formula  symmetry  system  method  calculated E$_{gap}$ [eV]
Hf1 Mg1 Pd2  No. 194  -  PBEsol  0.00
Bi3 Fe1 O1  No. 221  lattice parameters set to Bi$_{3}$GaO values  PBEsol+DMFT  0.00